N diffusion along the coincidence interface of Mo(110) with N-terminated TiN(111) (lattices matched 14:13 by surface cells, in-plane rotation 0.8°, TiN lattice strained to fit by 0.2% and -2.7%) was studied in RPBE (remark: the same calculation in r2SCAN missed its lab check; an idealized interface), where its segregation energy relative to the most stable site in bulk Mo (negative = favourable) equals -1.60 eV.
Within RPBE, C diffusion along the Σ11 (332)[1-10] symmetric tilt grain boundary in bcc Mo (remark: the same calculation in r2SCAN missed its lab check) is found to have a segregation energy relative to the most stable site in bulk Mo (negative = favourable) of -1.98 eV.
Within PBEsol, B diffusion along the coincidence interface of Mo(110) with Si-terminated 3C-SiC(111) (lattices matched 6:5 by surface cells, in-plane rotation 19.5°, SiC lattice strained to fit by 2.3% and 0.2%) (remark: the same calculation in r2SCAN missed its lab check; an idealized interface; some host atoms leave their sites in the lowest form) is found to have a segregation energy relative to the most stable site in bulk Mo (negative = favourable) of -2.11 eV.
Within r2SCAN, chlorine interfacial diffusion at the coincidence-lattice interface of Mo(110) against N-terminated WC-type TaN(0001) (lattices matched 15:14 by surface cells, in-plane rotation 0.4°, TaN lattice strained to fit by 1.4% and -0.7%) (remark: this method missed its lab check; an idealized interface) is found to have a segregation energy relative to the most stable site in bulk Mo (negative = favourable) of -1.52 eV.